First-principles data

Task: estimate the mBEEF result for BaPtZr (space group P4/nmm).
Answer: average volume per atom 28.5 Å3/atom